Task: estimate the scalar-relativistic PBE0 result for an isolated pair of neutral Cl and Ge atoms (lowest electronic state found, relative to the separate atoms) (remark: not checked against measurements).
Answer: energy relative to the separated atoms at R = 1.8 Å -2.337 eV and energy relative to the separated atoms at R = 2 Å -3.832 eV

Q: What does scalar-relativistic CCSD(T) give for an isolated neutral Ti–Mo atom pair (most stable electronic state found, E = 0 for the dissociated atoms) (remark: not checked against measurements)?
A: The energy relative to the separated atoms at R = 0.35 Å is 4306.9 eV, the energy relative to the separated atoms at R = 0.4 Å is 2983.8 eV, the energy relative to the separated atoms at R = 0.45 Å is 2142.6 eV, the energy relative to the separated atoms at R = 0.5 Å is 1575.3 eV, the energy relative to the separated atoms at R = 0.6 Å is 897.0 eV and the energy relative to the separated atoms at R = 0.7 Å is 525.0 eV.

Q: What does scalar-relativistic PBE0 give for an isolated pair of neutral C and Kr atoms (lowest electronic state found, relative to the separate atoms) (remark: not checked against measurements)?
A: The energy relative to the separated atoms at R = 0.9 Å is 71.56 eV, the energy relative to the separated atoms at R = 1 Å is 44.45 eV, the energy relative to the separated atoms at R = 1.1 Å is 27.52 eV, the energy relative to the separated atoms at R = 1.2 Å is 17.07 eV, the energy relative to the separated atoms at R = 1.3 Å is 10.63 eV and the energy relative to the separated atoms at R = 1.4 Å is 6.649 eV.

Task: estimate the scalar-relativistic ωB97M-V result for an isolated neutral Ga–Cs atom pair (most stable electronic state found, E = 0 for the dissociated atoms) (remark: not checked against measurements).
Answer: energy relative to the separated atoms at R = 0.7 Å 810.2 eV, energy relative to the separated atoms at R = 0.8 Å 491.4 eV, energy relative to the separated atoms at R = 0.9 Å 302.0 eV, energy relative to the separated atoms at R = 1 Å 191.8 eV, energy relative to the separated atoms at R = 1.1 Å 126.5 eV and energy relative to the separated atoms at R = 1.2 Å 85.87 eV

Task: estimate the scalar-relativistic PBE0 result for an isolated neutral V–Zn atom pair (most stable electronic state found, E = 0 for the dissociated atoms) (remark: not checked against measurements).
Answer: energy relative to the separated atoms at R = 0.25 Å 7521.1 eV, energy relative to the separated atoms at R = 0.3 Å 4858.5 eV, energy relative to the separated atoms at R = 0.35 Å 3317.2 eV, energy relative to the separated atoms at R = 0.4 Å 2365.8 eV, energy relative to the separated atoms at R = 0.45 Å 1659.7 eV and energy relative to the separated atoms at R = 0.5 Å 1166.1 eV

Q: What does scalar-relativistic ωB97M-V give for an isolated neutral Ti–Pt atom pair (most stable electronic state found, E = 0 for the dissociated atoms) (remark: not checked against measurements; lacks spin-orbit coupling, which matters here)?
A: The energy relative to the separated atoms at R = 1.6 Å is 3.537 eV, the energy relative to the separated atoms at R = 1.8 Å is -1.498 eV and the energy relative to the separated atoms at R = 2 Å is -3.079 eV.

Q: What does scalar-relativistic MP2 give for an isolated neutral Br–Ba atom pair (most stable electronic state found, E = 0 for the dissociated atoms) (remark: not checked against measurements)?
A: The energy relative to the separated atoms at R = 1.8 Å is 12.01 eV, the energy relative to the separated atoms at R = 2 Å is 3.721 eV, the energy relative to the separated atoms at R = 2.2 Å is -0.612 eV and the energy relative to the separated atoms at R = 2.4 Å is -2.784 eV.

Task: estimate the scalar-relativistic LDA result for an isolated pair of neutral Si and Ag atoms (lowest electronic state found, relative to the separate atoms) (remark: not checked against measurements).
Answer: energy relative to the separated atoms at R = 1.8 Å -0.418 eV, energy relative to the separated atoms at R = 2 Å -2.149 eV and energy relative to the separated atoms at R = 2.2 Å -2.683 eV

Q: What does scalar-relativistic r²SCAN give for an isolated pair of neutral Sc atoms (lowest electronic state found, relative to the separate atoms) (remark: not checked against measurements)?
A: The energy relative to the separated atoms at R = 1.8 Å is 0.937 eV, the energy relative to the separated atoms at R = 2 Å is -0.422 eV and the energy relative to the separated atoms at R = 2.2 Å is -0.945 eV.

Task: estimate the scalar-relativistic r²SCAN result for an isolated neutral S–Sr atom pair (most stable electronic state found, E = 0 for the dissociated atoms) (remark: not checked against measurements).
Answer: energy relative to the separated atoms at R = 0.2 Å 11170.3 eV, energy relative to the separated atoms at R = 0.25 Å 6845.5 eV, energy relative to the separated atoms at R = 0.3 Å 4461.7 eV, energy relative to the separated atoms at R = 0.35 Å 3077.9 eV, energy relative to the separated atoms at R = 0.4 Å 2223.1 eV and energy relative to the separated atoms at R = 0.45 Å 1631.5 eV

Q: What does scalar-relativistic PBE0 give for an isolated pair of neutral Kr and W atoms (lowest electronic state found, relative to the separate atoms) (remark: not checked against measurements; lacks spin-orbit coupling, which matters here)?
A: The energy relative to the separated atoms at R = 1.8 Å is 8.741 eV, the energy relative to the separated atoms at R = 2 Å is 4.116 eV, the energy relative to the separated atoms at R = 2.2 Å is 2.178 eV, the energy relative to the separated atoms at R = 2.4 Å is 1.061 eV, the energy relative to the separated atoms at R = 2.6 Å is 0.533 eV and the energy relative to the separated atoms at R = 2.8 Å is 0.274 eV.

Q: What does scalar-relativistic PBE0 give for an isolated neutral Ca–Hf atom pair (most stable electronic state found, E = 0 for the dissociated atoms) (remark: not checked against measurements; lacks spin-orbit coupling, which matters here)?
A: The energy relative to the separated atoms at R = 2.8 Å is -0.294 eV.

Task: estimate the scalar-relativistic LDA result for an isolated neutral Sn–Pb atom pair (most stable electronic state found, E = 0 for the dissociated atoms) (remark: not checked against measurements; lacks spin-orbit coupling, which matters here).
Answer: energy relative to the separated atoms at R = 1.2 Å 141.7 eV, energy relative to the separated atoms at R = 1.3 Å 90.51 eV, energy relative to the separated atoms at R = 1.4 Å 57.90 eV, energy relative to the separated atoms at R = 1.5 Å 36.87 eV, energy relative to the separated atoms at R = 1.6 Å 23.15 eV and energy relative to the separated atoms at R = 1.8 Å 8.153 eV

Q: What does scalar-relativistic MP2 give for an isolated pair of neutral V and Xe atoms (lowest electronic state found, relative to the separate atoms) (remark: not checked against measurements)?
A: The energy relative to the separated atoms at R = 0.4 Å is 3773.6 eV, the energy relative to the separated atoms at R = 0.45 Å is 2742.9 eV, the energy relative to the separated atoms at R = 0.5 Å is 2010.5 eV, the energy relative to the separated atoms at R = 0.6 Å is 1100.3 eV, the energy relative to the separated atoms at R = 0.7 Å is 650.8 eV and the energy relative to the separated atoms at R = 0.8 Å is 412.4 eV.

Task: estimate the scalar-relativistic CCSD(T) result for an isolated neutral Se–Re atom pair (most stable electronic state found, E = 0 for the dissociated atoms) (remark: not checked against measurements).
Answer: energy relative to the separated atoms at R = 0.6 Å 1574.9 eV, energy relative to the separated atoms at R = 0.7 Å 874.7 eV, energy relative to the separated atoms at R = 0.8 Å 518.4 eV and energy relative to the separated atoms at R = 0.9 Å 319.9 eV

Task: estimate the scalar-relativistic CCSD(T) result for an isolated neutral Ca–Ni atom pair (most stable electronic state found, E = 0 for the dissociated atoms) (remark: not checked against measurements).
Answer: energy relative to the separated atoms at R = 0.2 Å 10463.8 eV, energy relative to the separated atoms at R = 0.25 Å 6436.5 eV, energy relative to the separated atoms at R = 0.3 Å 4126.3 eV, energy relative to the separated atoms at R = 0.35 Å 2772.6 eV, energy relative to the separated atoms at R = 0.4 Å 1951.9 eV and energy relative to the separated atoms at R = 0.45 Å 1425.9 eV

Task: estimate the scalar-relativistic LDA result for an isolated pair of neutral N and Mo atoms (lowest electronic state found, relative to the separate atoms) (remark: not checked against measurements).
Answer: energy relative to the separated atoms at R = 1 Å 29.13 eV, energy relative to the separated atoms at R = 1.1 Å 12.77 eV, energy relative to the separated atoms at R = 1.2 Å 3.242 eV, energy relative to the separated atoms at R = 1.3 Å -2.287 eV, energy relative to the separated atoms at R = 1.4 Å -5.342 eV and energy relative to the separated atoms at R = 1.5 Å -6.813 eV

Q: What does scalar-relativistic r²SCAN give for an isolated neutral I–Ir atom pair (most stable electronic state found, E = 0 for the dissociated atoms) (remark: not checked against measurements; lacks spin-orbit coupling, which matters here)?
A: The energy relative to the separated atoms at R = 1.2 Å is 135.0 eV, the energy relative to the separated atoms at R = 1.3 Å is 86.42 eV, the energy relative to the separated atoms at R = 1.4 Å is 54.40 eV, the energy relative to the separated atoms at R = 1.5 Å is 33.67 eV, the energy relative to the separated atoms at R = 1.6 Å is 20.18 eV and the energy relative to the separated atoms at R = 1.8 Å is 5.714 eV.

Q: What does scalar-relativistic PBE0 give for an isolated neutral Cl–Cr atom pair (most stable electronic state found, E = 0 for the dissociated atoms) (remark: not checked against measurements)?
A: The energy relative to the separated atoms at R = 0.2 Å is 7849.8 eV, the energy relative to the separated atoms at R = 0.25 Å is 5004.1 eV, the energy relative to the separated atoms at R = 0.3 Å is 3281.1 eV, the energy relative to the separated atoms at R = 0.35 Å is 2237.7 eV, the energy relative to the separated atoms at R = 0.4 Å is 1574.5 eV and the energy relative to the separated atoms at R = 0.45 Å is 1136.2 eV.

Q: What does scalar-relativistic ωB97M-V give for an isolated neutral H–Rb atom pair (most stable electronic state found, E = 0 for the dissociated atoms) (remark: not checked against measurements)?
A: The energy relative to the separated atoms at R = 0.25 Å is 484.8 eV, the energy relative to the separated atoms at R = 0.3 Å is 329.0 eV, the energy relative to the separated atoms at R = 0.35 Å is 236.2 eV, the energy relative to the separated atoms at R = 0.4 Å is 176.1 eV, the energy relative to the separated atoms at R = 0.45 Å is 134.1 eV and the energy relative to the separated atoms at R = 0.5 Å is 103.3 eV.

Q: What does scalar-relativistic MP2 give for an isolated neutral V–Ag atom pair (most stable electronic state found, E = 0 for the dissociated atoms) (remark: not checked against measurements)?
A: The energy relative to the separated atoms at R = 1.3 Å is 32.25 eV, the energy relative to the separated atoms at R = 1.4 Å is 21.11 eV, the energy relative to the separated atoms at R = 1.5 Å is 13.52 eV, the energy relative to the separated atoms at R = 1.6 Å is 8.674 eV, the energy relative to the separated atoms at R = 2.2 Å is -1.057 eV and the energy relative to the separated atoms at R = 2.4 Å is -1.476 eV.

Q: What does scalar-relativistic ωB97M-V give for an isolated pair of neutral Ag and Hg atoms (lowest electronic state found, relative to the separate atoms) (remark: not checked against measurements)?
A: The energy relative to the separated atoms at R = 2.6 Å is -0.190 eV.

Task: estimate the scalar-relativistic CCSD(T) result for an isolated neutral Ti–Ag atom pair (most stable electronic state found, E = 0 for the dissociated atoms) (remark: not checked against measurements).
Answer: energy relative to the separated atoms at R = 2.4 Å -0.973 eV

Task: estimate the scalar-relativistic ωB97M-V result for an isolated neutral Ca–Pt atom pair (most stable electronic state found, E = 0 for the dissociated atoms) (remark: not checked against measurements).
Answer: energy relative to the separated atoms at R = 0.3 Å 8884.4 eV, energy relative to the separated atoms at R = 0.35 Å 5962.1 eV, energy relative to the separated atoms at R = 0.4 Å 4106.1 eV, energy relative to the separated atoms at R = 0.45 Å 2893.6 eV, energy relative to the separated atoms at R = 0.5 Å 2092.4 eV and energy relative to the separated atoms at R = 0.6 Å 1166.8 eV

Task: estimate the scalar-relativistic MP2 result for an isolated neutral F–Se atom pair (most stable electronic state found, E = 0 for the dissociated atoms) (remark: not checked against measurements).
Answer: energy relative to the separated atoms at R = 0.15 Å 10195.5 eV, energy relative to the separated atoms at R = 0.2 Å 5876.9 eV, energy relative to the separated atoms at R = 0.25 Å 3777.6 eV, energy relative to the separated atoms at R = 0.3 Å 2490.8 eV, energy relative to the separated atoms at R = 0.35 Å 1688.7 eV and energy relative to the separated atoms at R = 0.4 Å 1180.2 eV

Task: estimate the scalar-relativistic r²SCAN result for an isolated neutral Al–Ge atom pair (most stable electronic state found, E = 0 for the dissociated atoms) (remark: not checked against measurements).
Answer: energy relative to the separated atoms at R = 1.1 Å 43.48 eV, energy relative to the separated atoms at R = 1.2 Å 29.49 eV, energy relative to the separated atoms at R = 1.3 Å 19.85 eV, energy relative to the separated atoms at R = 1.4 Å 13.09 eV, energy relative to the separated atoms at R = 1.5 Å 8.257 eV and energy relative to the separated atoms at R = 1.6 Å 4.818 eV

Task: estimate the scalar-relativistic r²SCAN result for an isolated neutral H–Lu atom pair (most stable electronic state found, E = 0 for the dissociated atoms) (remark: not checked against measurements).
Answer: energy relative to the separated atoms at R = 1.3 Å 0.160 eV, energy relative to the separated atoms at R = 1.4 Å -1.131 eV and energy relative to the separated atoms at R = 1.5 Å -1.994 eV

Task: estimate the scalar-relativistic MP2 result for an isolated pair of neutral Be and In atoms (lowest electronic state found, relative to the separate atoms) (remark: not checked against measurements).
Answer: energy relative to the separated atoms at R = 0.125 Å 8973.5 eV, energy relative to the separated atoms at R = 0.15 Å 6531.3 eV, energy relative to the separated atoms at R = 0.2 Å 3880.9 eV, energy relative to the separated atoms at R = 0.25 Å 2476.8 eV, energy relative to the separated atoms at R = 0.3 Å 1635.6 eV and energy relative to the separated atoms at R = 0.35 Å 1118.7 eV

Q: What does scalar-relativistic LDA give for an isolated neutral As–Hg atom pair (most stable electronic state found, E = 0 for the dissociated atoms) (remark: not checked against measurements)?
A: The energy relative to the separated atoms at R = 1.4 Å is 34.12 eV, the energy relative to the separated atoms at R = 1.5 Å is 21.48 eV, the energy relative to the separated atoms at R = 1.6 Å is 13.34 eV, the energy relative to the separated atoms at R = 1.8 Å is 4.707 eV, the energy relative to the separated atoms at R = 2 Å is 1.253 eV and the energy relative to the separated atoms at R = 2.2 Å is 0.057 eV.

Task: estimate the scalar-relativistic Hartree-Fock result for an isolated neutral Mn–Pd atom pair (most stable electronic state found, E = 0 for the dissociated atoms) (remark: not checked against measurements).
Answer: energy relative to the separated atoms at R = 2 Å 1.190 eV

Task: estimate the scalar-relativistic Hartree-Fock result for an isolated pair of neutral Br and Y atoms (lowest electronic state found, relative to the separate atoms) (remark: not checked against measurements).
Answer: energy relative to the separated atoms at R = 0.7 Å 674.3 eV, energy relative to the separated atoms at R = 0.8 Å 421.5 eV, energy relative to the separated atoms at R = 0.9 Å 277.3 eV, energy relative to the separated atoms at R = 1 Å 186.7 eV, energy relative to the separated atoms at R = 1.1 Å 126.6 eV and energy relative to the separated atoms at R = 1.2 Å 86.88 eV

Task: estimate the scalar-relativistic Hartree-Fock result for an isolated neutral V–Os atom pair (most stable electronic state found, E = 0 for the dissociated atoms) (remark: not checked against measurements; lacks spin-orbit coupling, which matters here).
Answer: energy relative to the separated atoms at R = 1 Å 132.8 eV, energy relative to the separated atoms at R = 1.1 Å 79.99 eV, energy relative to the separated atoms at R = 1.2 Å 48.54 eV, energy relative to the separated atoms at R = 1.3 Å 29.76 eV, energy relative to the separated atoms at R = 1.4 Å 18.36 eV and energy relative to the separated atoms at R = 1.5 Å 11.82 eV